Computed values

evGW0@PBEsol run on SnZrLi8O8 [Amm2] finished: theoretical E_g = 5.9 eV